First-principles data

La3KCs2Te3Se3 (No. 1) by PET-MAD-S 1.6 (machine-learned potential) -> bulk modulus 29 GPa
HfAgCu (I4mm) by SevenNet-l3i5 (machine-learned potential) -> bulk modulus 117 GPa
Sr2AuP (R3m) by GGA-PBEsol -> bulk modulus 34 GPa
Cd2TeSe (No. 115) by GGA-PBEsol -> bulk modulus 46 GPa
SnRhTiLi (No. 216) by LDA -> bulk modulus 153 GPa
GaYN2 (No. 115) by PET-MAD-S 1.6 (machine-learned potential) -> bulk modulus 140 GPa
Rb3Br2Cl (No. 63) by SevenNet-l3i5 (machine-learned potential) -> bulk modulus 12 GPa
VWNb2C4 (No. 8) by GGA-PBEsol -> bulk modulus 312 GPa
Gd3Te2Se (No. 164) by GGA-PBEsol (remark: not the ground state) -> bulk modulus 66 GPa
Y2Lu3Mg (No. 123) by GGA-PBEsol -> bulk modulus 44 GPa
HfSr2Te4 (No. 55) by GGA-PBEsol -> bulk modulus 37 GPa
SnZn2Sc2 (No. 65) by HSE -> bulk modulus 79 GPa
Si3C (No. 157) by PET-OMAD-S (machine-learned potential) -> bulk modulus 133 GPa
CaNiSi (P4/nmm) by GGA-PBEsol -> bulk modulus 68 GPa
CaCN2 (R-3m) by PET-OMAD-S (machine-learned potential) -> bulk modulus 71 GPa
Cu6PtCo5 (No. 189) by r²SCAN -> bulk modulus 180 GPa
Lu4Si3GeS4 (No. 121) by GGA-PBEsol -> bulk modulus 97 GPa
LiSrP (P4/nmm) by LDA -> bulk modulus 53 GPa
Sr3SbBr3 (No. 221) by HISS -> bulk modulus 28 GPa
SnCa6O8 (No. 225) by GGA-PBEsol -> bulk modulus 106 GPa
Ti2GeN (No. 166) by PET-OMAD-S (machine-learned potential) -> bulk modulus 161 GPa
Mg4CsP2As (No. 123) by GGA-PBEsol -> bulk modulus 30 GPa
BaAu2InSn (I-4m2) by PET-MAD-S 1.6 (machine-learned potential) -> bulk modulus 61 GPa
Al2PdPt (No. 225) by PET-OMAD-S (machine-learned potential) -> bulk modulus 170 GPa